Cs2CaSe2 [C2/c], As substituting for Se, 1 in 12 | WC | net spin moment of the cell 1 μB | largest spin moment on one atom 0.256 μB
FeCo5Pd [R3m, #160], (11-20) surface, slab thickness = 3.8 Å | DFT-PBEsol | density of states within about 0.2 eV of the Fermi level 1.314 states/eV per atom | spin polarisation near the Fermi level -72.98 % | largest spin moment on one atom 2.918 μB